Calculated properties

Q: What does vdW-DF3-opt1 give for the (100) surface of MgLaRhSi2 in No. 119 (10.3 Å film)?
A: The calculated band gap is 0.00 eV.

Q: What does hybrid DFT (HSE06) give for the (110) surface of half-Heusler ZrNiGe (8.2 Å film)?
A: The calculated band gap is 0.37 eV.

Task: estimate the DFT-PBEsol result for the (100) surface of TiNi3Al4 in I4/mmm (7.7 Å film).
Answer: calculated band gap 0.00 eV

Q: What does HISS give for a two-dimensional crystal of Hf2TiSe4Te2 in No. 12 (2 layers) (remark: doubtful)?
A: The calculated band gap is 0.25 eV.

Q: What does r2SCAN+SOC give for AuBi in No. 70?
A: The calculated band gap is 0.00 eV.

Q: What does DFT-PBEsol give for the (110) surface of Y4TaN5 in No. 79 (21.1 Å film)?
A: The calculated band gap is 0.00 eV.

Task: estimate the hybrid DFT (HSE06) result for the (010) surface of BaLaCuS3 in No. 11 (4.1 Å film).
Answer: calculated band gap 2.73 eV

Task: estimate the hybrid DFT (HSE06) result for the (010) surface of ZnTiO3 in Cmc21 (20.5 Å film).
Answer: calculated band gap 4.04 eV
In the lab, bulk ZnTiO3 (R-3) shows a band gap of 3.1 eV.

Q: What does hybrid DFT (HSE06) give for MnFe2Ni3 in No. 129?
A: The calculated band gap is 0.00 eV.

Q: What does hybrid DFT (HSE06) give for the (10-10) surface of Ru3CuAl2 in No. 164 (7.3 Å film)?
A: The calculated band gap is 0.00 eV.

Q: What does rVV10 give for Cd2SnBr6 in No. 12?
A: The calculated band gap is 1.83 eV.

Q: What does PBEsol+DMFT give for the (110) surface of Ti2ZnAl in No. 123 (3.9 Å film)?
A: The calculated band gap is 0.00 eV.

Task: estimate the hybrid DFT (HSE06) result for the (110) surface of TaAuAg in P4/nmm (8.1 Å film).
Answer: calculated band gap 0.00 eV

Q: What does hybrid DFT (HSE06) give for Cs2PdNiH6 in No. 164?
A: The calculated band gap is 0.70 eV.

Task: estimate the hybrid DFT (HSE06) result for a two-dimensional crystal of InSiTe3.
Answer: calculated band gap 1.48 eV

Task: estimate the hybrid DFT (HSE06) result for Cd3S2Te in No. 186.
Answer: calculated band gap 0.82 eV